Calculated properties

Calculations on tetragonal Rb7Au3O2 (I4/mmm, #139) with r2SCAN+rVV10 yield a density of 4.95 g/cm³ and a cohesive energy of 2.57 eV/atom.